DFT results

Task: estimate the r²SCAN result for MgCoNi (Amm2).
Answer: G 61 GPa and Young's modulus E 158 GPa

Q: What does a device simulation on DFT inputs give for ZnNa2Si3O8 (P21, No. 4) (wavelength: 193, thickness: 2000, diameter: 80, bias: 5, gap: HSE06, bands: semilocal, hole mobility: 0.27) (remark: with an input set by hand)?
A: The μ_h (photodiode) is 0.3 cm²/Vs.